First-principles data

the relaxation of a second structure type (r²SCAN) predicts that tetragonal NiRhAs (No. 129) has a calculated Eg^KS(half-Heusler) − Eg^KS(initial phase) of 0.00 eV and a relative change in volume on going to the half-Heusler phase of 10.1 %.